Computed values

The ligand transfer F* + AlH(CH3)2 → H* + AlF(CH3)2, which hands H to a top Zr atom (originally bonded to 5 F and 3 O) on fluorinated m-ZrO2(-111) with 18.0 F/nm² (1.33 nm² supercell) was studied in r2SCAN+rVV10 (remark: the saddle may be that of another motion; the starting site has a lower form; the surface is metastable, as it has a lower form), where its ΔE_ZPE for the barrier measured from the adsorbed state equals 0.00 eV and its zero-point vibrational energy correction to the TS energy, with separated reactants as the zero of energy equals 0.11 eV. The reaction O-GeH3* + O3 → O-GeH2(OOOH)* (oxidant's insertion; following O-H* + Ge2H6 → O-GeH3* + GeH4; the grafted Ge is bonded to one O of the surface; GeH3 = germyl) on α-cristobalite SiO2(101) with 4.9 Q3 silanols (single Si-OH) per nm² (1.63 nm² supercell) was studied in r2SCAN+rVV10, where its ZPE(TS) − ZPE(adsorbed state) equals -0.03 eV, its ZPE correction to the apparent activation barrier, measured from the separated reactants equals 0.00 eV, its zero-point correction to E_ads before reaction equals 0.03 eV and its ZPE contribution to the overall reaction energy, from the separated reactants to the product equals 0.17 eV. Within r2SCAN+rVV10, the reaction O-AlMe(OiPr)* + H2O → O-Al(OH)(OiPr)* + CH4 (co-reactant's ligand exchange; following O-H* + AlMe2(OiPr) → O-AlMe(OiPr)* + CH4; the grafted Al is bonded to one O and one OH of the surface) on amorphous Ta2O5 surface with an OH density of 4.7 nm⁻² (1.27 nm² supercell) (remark: one patch of a glass that a learned potential made) is found to have a ZPE(TS) − ZPE(adsorbed state) of -0.11 eV, a ZPE correction to the apparent activation barrier, measured from the separated reactants of -0.01 eV, a zero-point correction to E_ads before reaction of 0.10 eV and a difference in zero-point energy between the separated products and the separated reactants (products minus reactants) of 0.04 eV. The etch step *TiF3 + HF(g) → *TiF3-F + H (on 1 OH) (HF splitting its H-F bond; once the site has reacted with 3 HF) on pristine (001) facet of anatase TiO2 (1.28 nm² supercell) was studied in r2SCAN+rVV10 (remark: the surface is metastable, as it has a lower form), where its ΔE_ZPE for the barrier measured from the adsorbed state equals 0.00 eV, its zero-point vibrational energy correction to the TS energy, with separated reactants as the zero of energy equals 0.08 eV, its ΔZPE of adsorption before reaction equals 0.08 eV and its ZPE(product) − ZPE(separated reactants) equals 0.12 eV. The reaction PH3(g) → PH2* + H* (dissociative adsorption; PH2 goes to the Ga atom and H to the As atom) at two bonded surface atoms (bare Ga and bare As) on bare GaAs(111)A-(2×2) (1.66 nm² supercell) was studied in r2SCAN+rVV10, where its ZPE(TS) − ZPE(adsorbed state) equals -0.11 eV, its ZPE correction to the apparent activation barrier, measured from the separated reactants equals -0.04 eV, its zero-point correction to E_ads before reaction equals 0.07 eV and its ZPE contribution to the overall reaction energy, from the separated reactants to the product equals 0.02 eV. Within r2SCAN+rVV10, the etch step (*Ge)(*Si)(*SiH)GeH + HF(g) → (*Ge)(*SiH)GeHF + *SiH (HF breaking the Ge-Si back bond) on Si0.5Ge0.5(100)-(2×1), with one H on each dimer atom (at the Ge that starts bonded to H at 1.54, Si at 2.40, Si at 2.46 and Ge at 2.44 Å, whose 2.40 Å bond breaks, 1.22 nm² cell) (remark: one random arrangement of the alloy) is found to have a zero-point vibrational energy (ZPVE) correction to the barrier height from the adsorbed state of -0.11 eV, a change in zero-point energy from the separated reactants to the transition state of -0.07 eV, a ΔZPE for reactant adsorption of 0.04 eV and a ZPE(product) − ZPE(separated reactants) of 0.01 eV. The reaction O-H* + SiI4 → O-SiI3* + HI (first ligand exchange) on hydroxylated α-Al2O3(0001) (15.3 bridging OH nm⁻²) (cell area 1.37 nm²) was studied in r2SCAN+rVV10, where its ZPE contribution to E_a (from the adsorbed state) equals -0.04 eV, its ZPE(TS) − ZPE(separated reactants) equals -0.04 eV, its zero-point correction to the adsorption energy of the unreacted molecule equals 0.01 eV and its ΔZPVE from isolated reactants to isolated products equals -0.17 eV. Within r2SCAN+rVV10, the reaction N-SiCl3* + NH2 → N-SiCl2(NH2)* + Cl (ligand's substitution by a radical; following N-H* + SiCl4 → N-SiCl3* + HCl; the grafted Si is bonded to one NH of the surface) on β-Si3N4(0001) terminated with 6.0 NH2 and 6.0 NH groups per nm² (1.50 nm² supercell) is found to have a zero-point contribution to the forward activation energy, from the start of the path of 0.04 eV, a ZPE correction to the apparent activation barrier, measured from the separated reactants of 0.11 eV and a difference in zero-point energy between the separated products and the separated reactants (products minus reactants) of 0.16 eV. Within r2SCAN+rVV10, the reaction PH3(g) → PH2* + H* (dissociative adsorption; PH2 goes to the Al atom and H to the N atom) at two bonded surface atoms (bare Al and bare N) on clean AlN(10-10) (1.23 nm² cell) is found to have a ZPE contribution to E_a (from the adsorbed state) of -0.12 eV, a ZPE(TS) − ZPE(separated reactants) of -0.02 eV, a zero-point correction to the adsorption energy of the unreacted molecule of 0.09 eV and a ΔZPE_rxn (separated reactants → product) of 0.15 eV. Within r2SCAN+rVV10, the reaction O-H* + AlCl3 → O-AlCl2* + HCl (first ligand exchange) on hydroxylated monoclinic-phase HfO2(-111) at 2.3 terminal OH, 2.3 bridging OH and 2.3 H2O per nm² (cell area 1.31 nm²) (remark: other bonds change too) is found to have a ZPE contribution to E_a (from the adsorbed state) of -0.15 eV, a ZPE(TS) − ZPE(separated reactants) of -0.09 eV and a ΔZPVE from isolated reactants to isolated products of -0.10 eV. The reaction O-ZnMe* + H2O → O-Zn(OH)* + CH4 (co-reactant's ligand exchange; following O-H* + ZnMe2 → O-ZnMe* + CH4; the grafted Zn is bonded to one O and two OH of the surface) on hydroxyl-terminated β-Ga2O3(010), 5.8 terminal OH and 5.8 bridging OH per nm² (1.37 nm² supercell) was studied in r2SCAN+rVV10, where its ZPE(TS) − ZPE(adsorbed state) equals -0.14 eV, its ZPE correction to the apparent activation barrier, measured from the separated reactants equals 0.00 eV, its zero-point correction to E_ads before reaction equals 0.14 eV and its difference in zero-point energy between the separated products and the separated reactants (products minus reactants) equals 0.05 eV. The etch step (*O)SiF3 + HCl(g) → *OH + SiClF3(g) (HCl breaking the last Si-O back bond; once the site has reacted with 2 HF; the site also has a dative bond to *NH2) on amorphous Si2N2O surface with 1.7 NH2/nm², 3.4 OH/nm² and 3.4 NH/nm² (Si centre, initial d(Si–F) = 1.64, 1.64, 1.67 Å, d(Si–N) = 1.75 Å, d(Si–O) = 1.77 Å, breaking the bond initially 1.77 Å long, 1.18 nm² cell) was studied in r2SCAN+rVV10 (remark: a proton is already shared or passed in the adsorbed state; one patch of a glass that a learned potential made; one site of one small amorphous model; other bonds change too; the reference surface relaxed to a lower form; the surface is metastable, as it has a lower form), where its zero-point vibrational energy (ZPVE) correction to the barrier height from the adsorbed state equals -0.18 eV and its ΔZPE for reactant adsorption equals 0.16 eV. Within r2SCAN+rVV10, the etch step *NiBr + *Br → NiBr2(g) (the Ni is an adatom, and takes Br from the terrace) on NiAl(110) with 4.3 Br per nm² on its terrace (0.92 nm² cell) (remark: a structure isn't fully relaxed) is found to have a ZPE(TS) − ZPE(IS) of -0.01 eV. Within r2SCAN+rVV10, the ligand transfer F* + Zn(C2H5)2 → C2H5* + ZnF(C2H5), which hands C2H5 to a top Al atom (originally bonded to 4 F and 2 O) on non-crystalline AlOF (1.39 nm² supercell) (remark: one site of one small amorphous model; the starting site has a lower form) is found to have a ΔE_ZPE for the barrier measured from the adsorbed state of -0.02 eV, a zero-point vibrational energy correction to the TS energy, with separated reactants as the zero of energy of -0.03 eV and a ΔZPE of adsorption before reaction of 0 eV. The reaction Mg(C5H5)2(g) → MgC5H5* + C5H5* (dissociative adsorption; MgC5H5 goes to the N atom and C5H5 to the Ga atom) at two top atoms that face each other across a trough (bare Ga and bare N) on bare GaN(10-10) surface (1.32 nm² supercell) was studied in r2SCAN+rVV10 (remark: crowded by its periodic images; the saddle covers only a later part of the step), where its zero-point contribution to the forward activation energy, from the start of the path equals -0.02 eV and its ZPE correction to the apparent activation barrier, measured from the separated reactants equals -0.03 eV. The ligand transfer F* + WCl6 → Cl* + WFCl5, which hands Cl to a top Li atom (originally bonded to 5 F) on (100) facet of LiF (1.18 nm² supercell) was studied in r2SCAN+rVV10, where its ΔE_ZPE for the barrier measured from the adsorbed state equals 0.01 eV, its zero-point vibrational energy correction to the TS energy, with separated reactants as the zero of energy equals 0.01 eV, its ΔZPE of adsorption before reaction equals 0 eV and its reaction ZPE change, ΔZPE_rxn (separated products minus separated reactants) equals 0.00 eV. Within r2SCAN+rVV10, the reaction SiH4(g) + H* → SiH3* + H2(g) (exchange with a surface group; the molecule's H atom bonds to the surface group's H atom, and the rest of the molecule stays on the surface) at a surface P atom on H-covered 2×2 InP(001) surface (one H per dimer, 1.39 nm² cell) is found to have a ZPE(TS) − ZPE(adsorbed state) of -0.11 eV and a ZPE correction to the apparent activation barrier, measured from the separated reactants of -0.07 eV. Within r2SCAN+rVV10, the reaction O-H* + O-GaEt2* → (O)2GaEt* + C2H6 (later ligand exchange; following O-H* + GaEt3 → O-GaEt2* + C2H6; the grafted Ga is bonded to one O and one OH of the surface) on hydroxylated rutile SnO2(110) with terminal OH at 4.7 nm⁻² and bridging OH at 4.7 nm⁻² (1.29 nm² supercell) (remark: other bonds change too; sensitive to the slab's thickness) is found to have an E_ZPE(TS) − E_ZPE(initial state) of -0.11 eV and a change in the reaction energy on including ZPE, with the products fully separated of -0.03 eV. The reaction Ge-H* + AlMe3 → Ge-Me* + AlHMe2 (ligand's swap with surface hydrogen) on H-terminated Ge(100)-(2×1) with one H per dimer atom (1.28 nm² supercell) was studied in r2SCAN+rVV10, where its ZPE(TS) − ZPE(adsorbed state) equals 0.02 eV, its ZPE correction to the apparent activation barrier, measured from the separated reactants equals 0.07 eV, its zero-point correction to E_ads before reaction equals 0.05 eV and its difference in zero-point energy between the separated products and the separated reactants (products minus reactants) equals 0.01 eV. The reaction Ga (adatom) + Si (top layer) → Ga (top layer) + Si (adatom) (an adatom's exchange into the top layer) on clean Si(001)-(2×1) surface, ε_xx = ε_yy = −1.5% (2.29 nm² supercell) was studied in r2SCAN+rVV10, where its E_ZPE(TS) − E_ZPE(initial state) equals -0.03 eV and its ZPE contribution to the reaction energy ΔE equals 0.00 eV. Within r2SCAN+rVV10, the reaction GeH3SiH3(g) → GeH3* + SiH3* (dissociative adsorption) at neighbouring atoms of two dimers in one row (bare Si and bare Si) on otherwise hydrogen-terminated Si(001) 2x1 surface (2.36 nm² supercell) is found to have a ZPE(TS) − ZPE(adsorbed state) of -0.03 eV, a ZPE correction to the apparent activation barrier, measured from the separated reactants of -0.02 eV and a zero-point correction to E_ads before reaction of 0.01 eV. Within r2SCAN+rVV10, the reaction CH3* + H* → CH4(g) (recombinative desorption) at two bonded surface atoms (Ga-CH3 and P-H) on otherwise clean GaAs(110) surface (1.35 nm² supercell) is found to have an E_ZPE(TS) − E_ZPE(initial state) of -0.09 eV and a change in the reaction energy on including ZPE, with the products fully separated of 0.01 eV. The reaction Me* → CH2* + H* (ligand's decomposition on a metal; following CH4 → Me* + H) on bare Rh(111) surface (0.99 nm² supercell) was studied in r2SCAN+rVV10 (remark: r2SCAN+rVV10's magnetism here may be an artefact), where its zero-point contribution to the forward activation energy, from the start of the path equals -0.11 eV. The reaction CH3* + H* → CH4(g) (recombinative desorption) at two bonded surface atoms (In-CH3 and As-H) on otherwise clean GaAs(110) surface (1.35 nm² supercell) was studied in r2SCAN+rVV10, where its E_ZPE(TS) − E_ZPE(initial state) equals -0.08 eV and its change in the reaction energy on including ZPE, with the products fully separated equals 0.04 eV.